Computed values

formula  case  theory  remark  result
bare Rh(111)  C atom (bonded to N and 3 C) of intact adsorbed tBuNH2, coverage 1.01 per nm²  r²SCAN ΔSCF on r²SCAN+rVV10 geometries  not checked against measurements  initial-state part of the C 1s shift (relative to C bonded to N and 3 C in gaseous tBuNH2, after adding the adsorbate-free surface's work function) 1.97 eV
fluorinated m-HfO2(-111) slab with 18.3 F atoms per nm² of surface  C atom (bonded to O and Co; C-O 1.17 Å, C-Co 1.72 Å) of intact adsorbed dicobalt hexacarbonyl tert-butylacetylene, coverage = 0.76/nm2  r²SCAN ΔSCF on r²SCAN+rVV10 geometries  not checked against measurements; the surface is metastable, as it has a lower form; a bond of the surface opens  initial-state part of the C 1s shift (relative to C bonded to O and Co in gaseous CCTBA) 1.39 eV
bare NiAl (110) substrate  C atom (bonded to 3 H and Al; one of 2 alike) of intact adsorbed AlMe2(OiPr), coverage = 1.08/nm2  r²SCAN ΔSCF on r²SCAN+rVV10 geometries  not checked against measurements  initial-state part of the C 1s shift (relative to C bonded to 3 H and Al in gaseous AlMe2(OiPr), after adding the adsorbate-free surface's work function) 0.11 eV
a-SiO2 (4.1 Si-CH3/nm²)  C atom (in a molecule with no bond to the surface; bonded to 2 H, N and C; one of 4 alike) of intact adsorbed Hf(NEtMe)4, coverage = 0.69/nm2  r²SCAN ΔSCF on r²SCAN+rVV10 geometries  not checked against measurements; one small patch, and a learned potential made the glass  initial-state effect on the C 1s BE shift, referenced to C with 2 H, N and C neighbours in gas-phase tetrakis(ethylmethylamido)hafnium -0.09 eV
bare TiN(100)  C atom (in C6H14N; bonded to H, N and 2 C; one of 2 alike) of the adsorbed product of the step SiH3(NiPr2) → SiH3* + NiPr2*, coverage 0.86 per nm²  r²SCAN ΔSCF on r²SCAN+rVV10 geometries  not checked against measurements; the product may have lower forms  initial-state part of the C 1s shift (relative to C bonded to H, N and 2 C in gaseous SiH3(NiPr2), after adding the adsorbate-free surface's work function) -0.48 eV